CCHCH2CHCCHCO* dissociation into CHCCHCH2CHC* and CO* on Pt(111) was studied in harmonic transition-state theory on optB88-vdW//rev-vdW-DF2 (remark: the same calculation in rev-vdW-DF2 missed its lab check on barriers), where its log10 of the forward rate constant in s⁻¹ at 200 °C equals 2.8, its log10 of the forward rate constant in s⁻¹ at 300 °C equals 4.8, its log10 of the forward rate constant in s⁻¹ at 400 °C equals 6.2 and its log₁₀(k_−1/s⁻¹), reverse step, per site with θ = 1 for each reacting adsorbate, T = 300 °C equals 1.6.
MoBr4* → MoBr3* + Br* on Mo(110) precovered with 10.7 Si/nm² (A = 1.12 nm²) was studied in harmonic transition-state theory on rev-vdW-DF2 (remark: this method missed its lab check on clean surfaces' barriers; no saddle was found on the path; may be too fast, as any rise to the separated fragments isn't counted), where its log10 of the forward rate constant in s⁻¹ at 200 °C equals 11.7, its log10 of the forward rate constant in s⁻¹ at 300 °C equals 12.0, its log10 of the forward rate constant in s⁻¹ at 400 °C equals 12.2 and its reactive sticking coefficient at 300 °C (log10) equals 0.0.
Within harmonic transition-state theory on RPBE//rev-vdW-DF2, the reaction Al(N(CH3)2)2F* → Al(N(CH3)2)2* + F* on Al-terminated Ni2Al3(10-11) is found to have a log10 of the forward rate constant in s⁻¹ at 200 °C of -0.1, a log10 of the forward rate constant in s⁻¹ at 300 °C of 2.2, a log10 of the forward rate constant in s⁻¹ at 400 °C of 3.7, a log₁₀(k_−1/s⁻¹), reverse step, per site with θ = 1 for each reacting adsorbate, T = 300 °C of 5.9 and a reactive sticking coefficient at 300 °C (log10) of -1.5.
the TiSi2(131) surface step SiF2(ad) → SiF(ad) + F(ad) (Strukturbericht C54, Si/Ti-terminated, cell edges a < b < c) was studied in harmonic transition-state theory on r2SCAN+rVV10//rev-vdW-DF2 (remark: the same calculation in rev-vdW-DF2 missed its lab check on barriers), where its log10 of the forward rate constant in s⁻¹ at 200 °C equals 11.9, its log10 of the forward rate constant in s⁻¹ at 300 °C equals 12.0, its log10 of the forward rate constant in s⁻¹ at 400 °C equals 12.1, its log₁₀(k_−1/s⁻¹), reverse step, per site with θ = 1 for each reacting adsorbate, T = 300 °C equals 9.0 and its reactive sticking coefficient at 300 °C (log10) equals 0.0.